Simulation summary

compound	symmetry	theory	net magnetic moment μ [μB/atom]
Rb2HfSe3	C2/c	r²SCAN+rVV10	0.00
La8NiZn7C8	Cm	DFT-r2SCAN	0.00